gaseous Zr(OMe)4(NHMe2), name: (dimethylamine)tetramethoxozirconium
functional: G0W0@ωB97X-D3(BJ)//ωB97X-D3(BJ)
remark: not checked against measurements
binding energy of the occupied level numbered 19 from the HOMO, degenerate sets counted once: 29.2 eV
binding energy of the occupied level numbered 20 from the HOMO, degenerate sets counted once: 36.6 eV